r2SCAN+rVV10 run on H-covered Ge(100)-(2×1) at 1 ML (one H per dimer atom), reaction Ge-H* + TiCl4 → Ge-Cl* + TiHCl3 (ligand's swap with surface hydrogen), 1.28 nm² slab cell finished: Ge-Cl distance at the transition state (a bond that the reaction forms) = 2.39 Å, Ti-H distance at the transition state (a bond that the reaction forms) = 1.74 Å, Ge-H distance at the transition state (a bond that the reaction breaks) = 2.04 Å, Ti-Cl distance at the transition state (a bond that the reaction breaks) = 2.48 Å, lower bound on the transition state's imaginary frequency = 53 cm-1